{"compound": "copper", "space_group": "Fm-3m, No. 225", "system": "cleavage fracture on a (111) plane decorated with Sc_Cu substitutional defects, 4.52 Sc per nm² or 1 per 4 primitive cells of the plane, neutral cell, cut between atomic planes 2.06 Å apart", "method": "PBEsol on rescaled r²SCAN geometries", "remark": "not checked against measurements", "change in work of separation per Sc solute atom vs. the undoped crystal, without surface relaxation [eV]": -0.36, "rigid-block cohesive strength estimated at the separation of maximum traction in r2SCAN [GPa]": 21.2, "peak traction change Δσ_max/σ_max,0 relative to the pure crystal (estimated at the r²SCAN peak opening) [%]": -10.4}